Calculated properties

| Formula | Space group | System | Functional | Remark | Result |
|---|---|---|---|---|---|
| CsYCdSe3 | Cmcm | Cd vacancy | r²SCAN+rVV10 with HSE06 band edges | further charges may be stable | emission width at 300 K (electron capture at charge -1) 0.44 eV |
| IrSbP | P2_1/c | P vacancy | r²SCAN with HSE06 band edges | further charges may be stable | transition level above valence band (0/-1) 0.11 eV; transition level below conduction band (0/-1) 1.35 eV |
| (210) rock-salt calcium telluride surface | - | outermost layer a half-occupied layer of CaTe, subsurface CaTe | r²SCAN+rVV10 | - | calculated gap at face 1.88 eV |
| Ti3VC3 | Cmcm | (110) surface, ending in half a plane of TiC over V | r2SCAN meta-GGA | - | work function 3.18 eV |